First-principles data

At the r2SCAN-L level, GaHf2Ni2 (space group P4/mbm) shows a near-Fermi-level density of states (DOS, window half-width ≈ 0.2 eV) of 0.629 states/eV per atom.
According to GGA-PBEsol, Ba3CaMg (space group Cmcm) has a near-Fermi-level density of states (DOS, window half-width ≈ 0.2 eV) of 1.564 states/eV per atom.
At the r²SCAN level, a (100) film of RuRh3 (about 8 Å thick, with Co for the outermost Ru) shows a near-Fermi-level density of states (DOS, window half-width ≈ 0.2 eV) of 1.351 states/eV per atom, a spin polarisation in the vicinity of the Fermi level of -8.50 % and a largest local spin magnetic moment μ_spin of 2.248 Bohr magnetons.
At the LDA level, the (010) surface plane of Bi3Ni (space group Pnma) (8.2 Å film) shows a near-Fermi-level density of states (DOS, window half-width ≈ 0.2 eV) of 0.445 states/eV per atom.
At the GGA-PBEsol level, the (010) surface of Ti2Se3 (space group P21/m) (8.8 Å film) shows a near-Fermi-level density of states (DOS, window half-width ≈ 0.2 eV) of 0.546 states/eV per atom.
At the GGA-PBEsol level, the (10-10) surface of Sc2Fe3Al (space group P63/mmc) (8.6 Å film) shows a near-Fermi-level density of states (DOS, window half-width ≈ 0.2 eV) of 1.031 states/eV per atom, a spin polarisation in the vicinity of the Fermi level of -19.77 % and a largest local spin magnetic moment μ_spin of 2.241 Bohr magnetons.
At the r²SCAN level, the (101) surface plane of MgPt2Ti2 (space group P4/mbm) (9.6 Å film) (remark: doubtful: the cells may differ in a second way, such as a distortion that only some of them made, so their differences needn't come from the stated change) shows a near-Fermi-level density of states (DOS, window half-width ≈ 0.2 eV) of 0.829 states/eV per atom.
At the LDA level, CrMnV2 (space group Fm-3m) shows a near-Fermi-level density of states (DOS, window half-width ≈ 0.2 eV) of 0.655 states/eV per atom and an average electron speed at the Fermi level of 4.387 10⁵ m/s.
According to GGA-PBEsol, Ag2AlY (space group Fm-3m) has a near-Fermi-level density of states (DOS, window half-width ≈ 0.2 eV) of 0.363 states/eV per atom and an average electron speed at the Fermi level of 6.739 10⁵ m/s.
At the r²SCAN level, the (10-11) surface of Co2Al3 (space group R-3m) (9.4 Å film) shows a near-Fermi-level density of states (DOS, window half-width ≈ 0.2 eV) of 0.428 states/eV per atom, a spin polarisation in the vicinity of the Fermi level of -9.87 % and a largest local spin magnetic moment μ_spin of 1.841 Bohr magnetons.
According to r²SCAN, the (100) surface plane of Ni2RhRu (space group I-4m2) (7.2 Å film) has a near-Fermi-level density of states (DOS, window half-width ≈ 0.2 eV) of 1.684 states/eV per atom.
According to HSE, a (010) film of Cr2V3W3 (about 8 Å thick ({110} on the underlying tetragonal axes)) has a near-Fermi-level density of states (DOS, window half-width ≈ 0.2 eV) of 0.516 states/eV per atom.
At the HSE12s level, Hf2N2Zr (space group R3m) shows a near-Fermi-level density of states (DOS, window half-width ≈ 0.2 eV) of 0.453 states/eV per atom.
At the r²SCAN level, the (010) surface of Mg2Ir3Zn3 (space group Amm2) (17.8 Å film) shows a near-Fermi-level density of states (DOS, window half-width ≈ 0.2 eV) of 0.485 states/eV per atom.
At the GGA-PBEsol level, the (001) surface plane of MoSi6Zr2 (space group C222) (20.0 Å film) shows a near-Fermi-level density of states (DOS, window half-width ≈ 0.2 eV) of 0.412 states/eV per atom.
At the r²SCAN level, the (10-10) surface plane of C2MoV (space group P-3m1) (7.4 Å film) shows a near-Fermi-level density of states (DOS, window half-width ≈ 0.2 eV) of 0.669 states/eV per atom.
According to HISS, the (101) surface plane of Pt4Ta (space group I4/m) (13.3 Å film) has a near-Fermi-level density of states (DOS, window half-width ≈ 0.2 eV) of 0.447 states/eV per atom.
According to GGA-PBEsol, the (110) surface plane of Al5Co4Mn (space group P4/mmm) (4.0 Å film) has a near-Fermi-level density of states (DOS, window half-width ≈ 0.2 eV) of 1.272 states/eV per atom, a spin polarisation in the vicinity of the Fermi level of -40.09 % and a largest local spin magnetic moment μ_spin of 2.920 Bohr magnetons.
According to AM05, Ti2CoGa (space group P4/mmm) has a near-Fermi-level density of states (DOS, window half-width ≈ 0.2 eV) of 1.169 states/eV per atom and an average electron speed at the Fermi level of 1.992 10⁵ m/s.
At the r²SCAN level, the (110) surface of W2IrRh (space group P4/mmm) (5.8 Å film) shows a near-Fermi-level density of states (DOS, window half-width ≈ 0.2 eV) of 0.815 states/eV per atom.
According to optB88-vdW, the (001) surface plane of Au2Ba3Ge4 (space group C2/m) (9.0 Å film) has a near-Fermi-level density of states (DOS, window half-width ≈ 0.2 eV) of 0.708 states/eV per atom.
At the r²SCAN level, Ba2YMoO6 (space group Fm-3m) shows a near-Fermi-level density of states (DOS, window half-width ≈ 0.2 eV) of 0.375 states/eV per atom.
According to GGA-PBEsol, a (001) film of Ir2Y5 (about 7 Å thick, with Co for the outermost Ir) has a near-Fermi-level density of states (DOS, window half-width ≈ 0.2 eV) of 1.115 states/eV per atom.
According to N12, the (100) surface plane of AlCr5 (space group Cmmm) (8.2 Å film) (remark: doubtful) has a near-Fermi-level density of states (DOS, window half-width ≈ 0.2 eV) of 1.002 states/eV per atom, a spin polarisation in the vicinity of the Fermi level of 1.89 % and a largest local spin magnetic moment μ_spin of 1.390 Bohr magnetons.
At the r2SCAN+D3(BJ)-ATM level, the (010) surface of Sr4RhAg (space group C2/c) (14.4 Å film) shows a near-Fermi-level density of states (DOS, window half-width ≈ 0.2 eV) of 0.642 states/eV per atom.
According to LDA, InOSc (space group R-3m) has a near-Fermi-level density of states (DOS, window half-width ≈ 0.2 eV) of 0.362 states/eV per atom.
According to N12, the (110) surface plane of InNiPdY (space group F-43m) (7.0 Å film) has a near-Fermi-level density of states (DOS, window half-width ≈ 0.2 eV) of 0.704 states/eV per atom.
According to HSE, the (101) surface of CoGe2 (space group I4/mcm) (3.8 Å film) has a near-Fermi-level density of states (DOS, window half-width ≈ 0.2 eV) of 0.474 states/eV per atom.
At the GGA-PBEsol level, BaP4Pd2 (space group I4/mmm) shows a near-Fermi-level density of states (DOS, window half-width ≈ 0.2 eV) of 0.282 states/eV per atom.
At the BEEF-vdW level, C2GaGeSc4 (space group P-6m2) shows a near-Fermi-level density of states (DOS, window half-width ≈ 0.2 eV) of 0.400 states/eV per atom.
At the HSE03 level, the (001) surface plane of Au2Ta3 (space group I4/mmm) (15.2 Å film) shows a near-Fermi-level density of states (DOS, window half-width ≈ 0.2 eV) of 0.655 states/eV per atom.
At the HSE level, a (001) film of Co6FeNi2 (about 10 Å thick (on the ordered crystal's own axes), with Pd for the outermost Co) shows a near-Fermi-level density of states (DOS, window half-width ≈ 0.2 eV) of 0.328 states/eV per atom, a spin polarisation in the vicinity of the Fermi level of -29.55 % and a largest local spin magnetic moment μ_spin of 3.292 Bohr magnetons.